First-principles data

ωB97X-D3(BJ) run on gaseous BaF2⁻, doublet, anion of: barium difluoride finished: harmonic frequency ω_1 (of 3 modes, lowest first) = 104 cm^-1, harmonic frequency ω_2 (of 3 modes, lowest first) = 366 cm^-1, harmonic frequency ω_3 (of 3 modes, lowest first) = 388 cm^-1
a collision-limit estimate on ωB97M(2)//PBE0-D3(BJ) run on the gas-phase reaction InH2(NH2) → InH(NH2) + H (remark: not checked against measurements) finished: upper-bound log10 k(p→∞) at 200 °C, with k in s⁻¹ = -16.8, upper-bound log10 k(p→∞) at 300 °C, with k in s⁻¹ = -11.0, upper-bound log10 k(p→∞) at 400 °C, with k in s⁻¹ = -6.9
r²SCAN + Boltzmann transport with a constant mean free path run on BaAu5 (space group P6/mmm), r2SCAN structure (remark: not checked against measurements) finished: orbital contribution to the transverse MR ratio (3-axis avg., B·λ = 100 T·nm) = 3.3 %, orbital contribution to the transverse MR ratio (3-axis avg., B·λ = 1000 T·nm) = 67 %, orbital magnetoresistance with field parallel to current (average of three axes, B times mean free path = 100 T nm) = 1.7 %, orbital magnetoresistance with field parallel to current (average of three axes, B times mean free path = 1000 T nm) = 27 %
transition-state theory on HSE06-D3(BJ)//r²SCAN+rVV10 run on non-crystalline SiO2 with 4.1 surface OH groups per square nanometer, reaction O-H* + AsH3 → O-AsH2* + H2, 10 Pa gas pressure, 1.45 nm² cell (remark: r2SCAN+rVV10 missed its lab check on sticking probabilities; one patch of a glass that a learned potential made; the slab has a lower form; with estimated vibrations) finished: kB T² d ln k/dT for the reaction from the adsorbed state at 250 °C = 2.79 eV, lg(k/s⁻¹) for the reaction starting from the adsorbed state, 250 °C = -14.9, log10(k_−1/s⁻¹) for the reverse step at 250 °C = -6.0, log10 of the reaction probability per impingement at T = 250 °C = -25.5
PBE0-D3(BJ) run on gaseous Ta(NMe2) finished: electric dipole moment = 1.47 D, HOMO eigenvalue = -4.73 eV, calculated ε_LUMO − ε_HOMO = 3.12 eV, zero-point energy (ZPE) = 213.1 kJ mol⁻¹, absolute entropy at 298 K (standard state) = 334 J/(mol K), ω of the strongest IR band (harmonic) = 3000 cm^-1
DD-PBE0 on r²SCAN geometries run on K_i in amorphous Si3N4, charge state +1, averaged over cells (remark: not checked against measurements; a learned potential made the glass; a saddle is unconfirmed; the guest binds to a flaw of the glass in some cells; a lower path may be missing) finished: activation barrier for moving 10 Å from the ground-state site = 5.42 eV
HSE06 (partly with r²SCAN force constants) + T-matrix and Boltzmann transport run on cubic BAs (space group F-43m), O on As's site, charge -1, 2 unpaired electrons, O relaxed off the site, no free-carrier scattering, 1e20 defects/cm³ (remark: the same calculation in r2SCAN missed its lab check on dopants that give free carriers; leaves out scattering by the defect's spin or reorientation; from a small supercell, whose images affect the defect strongly) finished: average phonon-defect scattering rate at 1.5 THz due to force-constant changes only = 0.82 ns⁻¹, average phonon-defect scattering rate at 2 THz due to force-constant changes only = 3.1 ns⁻¹, average phonon-defect scattering rate at 3 THz due to force-constant changes only = 82 ns⁻¹, average phonon-defect scattering rate at 4 THz due to force-constant changes only = 130 ns⁻¹, average phonon-defect scattering rate at 6 THz due to force-constant changes only = 74 ns⁻¹, average phonon-defect scattering rate at 8 THz due to force-constant changes only = 80 ns⁻¹
DFT-r2SCAN run on antipolar orthorhombic (Pbca) Hf0.5Zr0.5O2 with Gd on 12.5% of the cation sites and Nb on 12.5% of the cation sites, stress-free, one quasi-random Hf12Zr12Gd4Nb4O64 cell (remark: not checked against measurements) finished: shortest cell edge in the pseudocubic setting = 5.054 Å, pseudocubic lattice parameter bpc, with apc ≤ bpc ≤ cpc = 5.114 Å, longest pseudocubic lattice parameter = 5.268 Å
ωB97M-V/C-PCM//B3LYP-D4 run on aqueous reaction in which NH3 breaks the Ge-Ge bond of the Ge model cluster GeH2(GeH3)-GeH3, direct mechanism with no adduct intermediate, 3 additional explicit waters, etchant concentration 1 mol/L (remark: this method missed its lab check; no saddle was found, so a constrained structure stands in for it) finished: Gibbs free energy of TS2 (Ge–O bond formation) relative to the separated reactants at 25 °C = 163.5 kJ mol⁻¹
rev-vdW-DF2 run on CH3CH adsorbate on Ru(10-11) (remark: some starts fell apart, so it may be short-lived) finished: q_ads (Bader) = -0.36 e, work function change upon adsorption at one adsorbate per 0.93 nm² = -0.47 eV, top harmonic vibrational frequency of the adsorbed species = 3011 cm^-1
DFT-r2SCAN run on InGaZnO4 (amorphous, low density, 5.24 g/cm³), O atom (bonded to 2 In and 1 Zn; 3.25 Å from the defect) at an O vacancy (charge 0; the missing O was bonded to 2 Ga and 1 Zn; nearest metals Zn at 1.5 Å, Ga at 1.5 Å, Ga at 2.6 Å, In at 3.3 Å and In at 3.8 Å) (remark: such values missed their lab check; a learned potential made the glass; includes a lasting rearrangement of the glass) finished: NQCC C_Q for ¹⁷O = 3.61 MHz, quadrupolar asymmetry = 0.52
ωB97M(2)//PBE0-D3(BJ) run on gas-phase reaction Si(CH2tBu)Cl3 → SiCl3 + CH2tBu finished: bond-breaking enthalpy at 298 K = 385.8 kJ mol⁻¹
DFT-r2SCAN run on substitutional aluminum on the hafnium site in a monoclinic HfO2(010) capacitor with two Mo(110) electrodes and 5.6 extra oxygen atoms per square nanometer, N = 9.4×10¹³ cm⁻², m-HfO2 site coordinated to 7 O, 5.4 Å from the electrode's outermost plane at interface 1 (remark: one site in one model; not checked against measurements) finished: formation enthalpy at the electrode's Fermi energy, relative to fcc Al and hcp Hf metals = 2.55 eV
r²SCAN+rVV10 run on SiH2 on β-Si3N4(0001) with surface coverages of 6.0 NH2/nm² and 6.0 NH/nm², adsorbed as the whole molecule, 0.67 per square nanometre finished: closest bonding distance of adsorbate Si to surface N = 1.97 Å, largest change in d(Si–H) from the free to the adsorbed molecule = 0.011 Å
LAK on r²SCAN geometries run on amorphous Ga-Zn oxide (Ga:Zn = 1:1), Zn atom (neighbours O at 1.96, 1.97, 1.99 and 2.01 Å; nearest metal Zn at 2.86 Å; 5.09 Å from the defect) at an O vacancy (charge +1; the missing O was bonded to 1 Ga and 3 Zn; nearest metals Ga at 1.9 Å, Zn at 2.5 Å, Zn at 2.6 Å, Zn at 2.7 Å and Ga at 3.6 Å) (remark: not checked against measurements; a learned potential made the glass; the isotropic part lacks core polarization; this form is never the stable one in HSE06) finished: a_iso(⁶⁷Zn) = 7.7 MHz, smallest-magnitude principal component of the zinc-67 hyperfine interaction = 7.1 MHz, ⁶⁷Zn hyperfine tensor eigenvalue of second-largest magnitude = 7.3 MHz, largest-magnitude principal value of the ⁶⁷Zn hyperfine tensor = 8.8 MHz
scalar-relativistic MP2 run on isolated Mg⁰–Os⁰ atom pair, ΔE = E_pair − ΣE_atom, lowest electronic state identified (remark: not checked against measurements; lacks spin-orbit coupling, which matters here; less sure, as one determinant describes the pair poorly) finished: E_int at R = 0.9 Å = 171.5 eV
HSE06 on r²SCAN+rVV10 geometries run on vacancy-compensated Sm-doped Hf0.5Zr0.5O2 in the antipolar Pbca structure, 18.8% Sm on cation sites, 4.69% V_O on O sites, relaxed lattice parameters and positions (zero stress), one Hf13Zr13Sm6O61 SQS, no configurational averaging (remark: not checked against measurements; the antipolar phase is strongly distorted; 4f levels left out) finished: calculated band gap (counting any defect levels) = 5.3 eV
RPBE//rev-vdW-DF2 run on loss of one Cl atom from adsorbed SiClF to the surface, forming SiF* and Cl*, on Si-terminated NiSi2(111) (remark: not checked against measurements) finished: reaction energy for separately adsorbed reactants and products = -0.05 eV
harmonic transition-state theory on RPBE//rev-vdW-DF2 run on the reaction CH3NCHC(CH2)O* → CH3NCC(CH2)O* + H* on Ni-terminated δ-Ni2Si(100) (axes b < a < c) finished: log10(kf/s⁻¹) at 200 °C = 3.3, log10(kf/s⁻¹) at 300 °C = 5.1, log10(kf/s⁻¹) at 400 °C = 6.4, log10 of the reverse reaction rate per site in s⁻¹ at unit coverages and 300 °C = 9.6
r²SCAN-D4//ωB97X-D3(BJ) run on the gas-phase ion-pair formation e⁻ + AcOMe → CH3CO⁺ + OCH3⁻ + e⁻, parent molecule: methyl acetate (remark: not checked against measurements) finished: thermochemical threshold at 0 K = 9.69 eV
ωB97M-V//ωB97X-D3(BJ) run on gaseous YCp2⁻, anion of: bis(cyclopentadienyl)yttrium (remark: spin-contaminated) finished: ground-state spin multiplicity (2S + 1) = 1
DFT-HSE06 run on theta-aluminium oxide, germanium hopping between interstitial positions, path: the lowest for long-range travel along one line, charge 0 (remark: not checked against measurements) finished: E_mig = 0.41 eV, migration volume (positive if pressure raises the barrier) = -1.2 Å³, biaxial strain sensitivity of the activation energy for migration, (001) plane, tension positive = -19 meV/%, strain derivative of the migration barrier for uniaxial stress along [100] (tensile strain positive) = -37 meV/%
ωB97M-V//ωB97X-D3(BJ) run on gaseous SiH(NCO), name: hydrido(isocyanato)silicon finished: weight of Si-centered 3p orbitals in the vertical-ionization hole orbital = 40 %, weight of Si-centered 3s orbitals in the vertical-ionization hole orbital = 23 %, weight of H-centered 1s orbitals in the vertical-ionization hole orbital = 14 %, weight of N-centered 2p orbitals in the vertical-ionization hole orbital = 10 %, weight of O-centered 2p orbitals in the vertical-ionization hole orbital = 6 %, RMS radius of the vertically ionized orbital = 1.9 Å
ωB97M-V//ωB97X-D3(BJ) run on gas-phase diatomic HfO dissociating to Hf + O (remark: not checked against measurements; includes a large, rough spin-orbit shift; an atom's spin-orbit lowering may be too small) finished: D_0 = 8.20 eV